Calculated properties

compound  case  functional  remark  result
free-standing (111) slab of polar orthorhombic (Pca21) Hf$_{0.5}$Zr$_{0.5}$O$_{2}$ with 5 cation layers  polar axis c, Hf and Zr in alternate planes, in-plane lattice relaxed, with areas as cut, bare  r2SCAN+rVV10  not checked against measurements  average bond length in cation layer 1 from the positive polar surface 2.110 Å; average bond length in cation layer 2 from the positive polar surface 2.123 Å; average bond length in cation layer 3 from the positive polar surface 2.124 Å; average bond length in cation layer 4 from the positive polar surface 2.125 Å; average bond length in cation layer 5 from the positive polar surface 2.107 Å
free-standing (110) slab of cubic (Fm-3m) ZrO$_{2}$ with 7 cation layers  no adsorbates, symmetry imposed  r2SCAN+rVV10  not checked against measurements; keeps its phase only while its symmetry is held  average nearest-neighbour bond length in cation plane 1 counted inwards from the surface (mean of upper and lower faces) 2.118 Å; average nearest-neighbour bond length in cation plane 2 counted inwards from the surface (mean of upper and lower faces) 2.194 Å; average nearest-neighbour bond length in cation plane 3 counted inwards from the surface (mean of upper and lower faces) 2.198 Å; average nearest-neighbour bond length in cation plane 4 counted inwards from the surface (mean of upper and lower faces) 2.203 Å
a free-standing (010) film of 6 cation layers cut from monoclinic (P21/c) HfO2  with 1 × (O replaced by 2 Cl) on each face per 26 Å² cell  r2SCAN+rVV10  not checked against measurements  average nearest-neighbour bond length in cation plane 1 counted inwards from the surface (mean of upper and lower faces) 2.132 Å; average nearest-neighbour bond length in cation plane 2 counted inwards from the surface (mean of upper and lower faces) 2.130 Å; average nearest-neighbour bond length in cation plane 3 counted inwards from the surface (mean of upper and lower faces) 2.128 Å